DFT results

HfNb2Mo in Cmmm; MACE-MPA-0 (machine-learned potential); volume per atom: 18 Å³/atom